Simulation summary

vdW-DF3-opt2 gives CuPd2V (P4/mmm) (remark: doubtful: the cell and its end members may not have kept one structure) an energy of mixing from VCu3 and VPd3 in the P4/mmm structure of -73.29 meV/atom.